Simulation summary

At the DFT-HSE06 level, a Si atom (bonded to 3 Si at 2.35 to 2.40 Å; 0.0 Å from the defect's centre; 0.4 Å into the Si from the interface) at a Si dangling bond (backed by three Si, a model of the Pb1 centre) (charge -1; 0.4 Å into the Si from the interface) in a stack of SiO<sub>2</sub>/Si(001) interface (remark: one small model of the interface) shows an IAO atomic charge of silicon in the electronic ground state of -0.40 e.
According to B3LYP-D4/C-PCM, the second transition state in the aqueous cleavage of the Si-Si bond of Si(OH)2-Si on an edge of a ten-atom cage cut from silicon and capped with H, as on a (100) face (a cluster model of silicon) by F⁻ (3 further explicit waters, etchant at 1 mol/L, associative path; at this point: Si-Si breaks) has an interatomic distance r(Si-Si) for the bond to the departing group of 3.018 Å and an imaginary frequency (absolute value) of 65 cm^-1.